Computed values

In2C3P6 (Cmmm) | SevenNet-0 (machine-learned potential) (remark: doubtful: it relaxed to a cell whose proportions differ from the given one's by over 8%) | lowest zone-center optical phonon frequency (negative if imaginary): -63.55 cm^-1
Cd2SSe, 2D form | PET-OMat-S (machine-learned potential) | lowest zone-center optical phonon frequency (negative if imaginary): 51.85 cm^-1
PbH3BrClF (Pnma, #62), at 2 GPa | r2SCAN+D3(BJ) | lowest zone-center optical phonon frequency (negative if imaginary): 20.31 cm^-1
Mn13CoIr2 (P4/mmm, #123) | r²SCAN (remark: doubtful: it relaxed to a cell whose proportions differ from the given one's by over 8%) | lowest zone-center optical phonon frequency (negative if imaginary): 37.50 cm^-1
Bi2GeTe4 (I-4m2, #119) | PET-OMAD-S (machine-learned potential) | lowest zone-center optical phonon frequency (negative if imaginary): -86.27 cm^-1
BaAuPdGe2 (I-4m2, #119) | SevenNet-0 (machine-learned potential) | lowest zone-center optical phonon frequency (negative if imaginary): -39.52 cm^-1
InAlNSb (P21/m, #11) | PBEsol | lowest zone-center optical phonon frequency (negative if imaginary): 21.07 cm^-1
C15 ZrCo2, +0.5% biaxial strain in the (001) plane | EAM (force field) | lowest zone-center optical phonon frequency (negative if imaginary): 101.5 cm^-1
MgSc2Fe (P4/mmm, #123), +1% biaxial strain in the (001) plane | HSE06 | lowest zone-center optical phonon frequency (negative if imaginary): 160.9 cm^-1
Sc2AuTl (P4/mmm) | HSE06 | lowest zone-center optical phonon frequency (negative if imaginary): 51.57 cm^-1
Hg2MgTe3 (P-3m1) | BEEF-vdW | lowest zone-center optical phonon frequency (negative if imaginary): -53.41 cm^-1
In3GaTeSe3 (R3m, #160) | PET-OMat-S+D3(BJ) (machine-learned potential) | lowest zone-center optical phonon frequency (negative if imaginary): 19.55 cm^-1
MoRuGe (P-6m2, #187) | PBEsol | lowest zone-center optical phonon frequency (negative if imaginary): 98.56 cm^-1
BaCaCd4As4 (Cmmm, #65) | SevenNet-0 (machine-learned potential) | lowest zone-center optical phonon frequency (negative if imaginary): -69.57 cm^-1
Nb8In (I4/mmm) | PBEsol | lowest zone-center optical phonon frequency (negative if imaginary): 82.77 cm^-1
Hf4FeCu3 (Pmmm, #47) | PET-OMat-S (machine-learned potential) | lowest zone-center optical phonon frequency (negative if imaginary): -34.30 cm^-1
KSbF6 (R-3) | SevenNet-l3i5 (machine-learned potential) | lowest zone-center optical phonon frequency (negative if imaginary): 45.17 cm^-1
LiScZr2O6 (R3, #146) | SevenNet-0+D3(BJ) (machine-learned potential) | lowest zone-center optical phonon frequency (negative if imaginary): 163.6 cm^-1
W9Nb2 (C2/m, #12) | PET-OMAD-S (machine-learned potential) | lowest zone-center optical phonon frequency (negative if imaginary): 108.7 cm^-1
IrAgS4 (P2/m, #10) | PBEsol | lowest zone-center optical phonon frequency (negative if imaginary): 76.70 cm^-1
CaTiH6 (R-3m, #166) | WC (remark: doubtful: it relaxed to a cell whose proportions differ from the given one's by over 8%) | lowest zone-center optical phonon frequency (negative if imaginary): -905.2 cm^-1
IrPtNiGa (P4/nmm, #129) | MACE-MPA-0 (machine-learned potential) | lowest zone-center optical phonon frequency (negative if imaginary): 58.77 cm^-1
Pb2PtO2F2 (I4/mmm) | SevenNet-l3i5 (machine-learned potential) | lowest zone-center optical phonon frequency (negative if imaginary): -191.0 cm^-1
Ti4FeCu3 (P4/mmm) | SevenNet-0 (machine-learned potential) (remark: doubtful: it relaxed to a cell whose proportions differ from the given one's by over 8%) | lowest zone-center optical phonon frequency (negative if imaginary): 60.27 cm^-1